Calculations on Fe₂MnNi₄Pt (space group P4/mmm) with DFT (LDA) yield an incompressibility of 213 GPa.